Computed values

A surface Hf atom (bonded to 6 O; 0.9 Å below the adsorbate-free surface's top heavy atom) beside reacted SiHMe3 (split into C3H9Si (on Hf and O) and H (on Hf)) on clean m-HfO₂(001) (0.95 nm⁻² coverage) was studied in r²SCAN ΔSCF on r²SCAN+rVV10 geometries (remark: its lab check passed, but had no case like this; the surface is metastable, as it has a lower form; other products may be lower; less sure for a transition metal in a compound), where its Hf 4f7/2 BE shift from the substrate signal equals -0.05 eV, its initial-state term of ΔE_B(Hf 4f7/2) relative to the substrate line equals -0.18 eV and its final-state (screening) contribution to the Hf 4f7/2 binding energy shift from the substrate line equals 0.13 eV.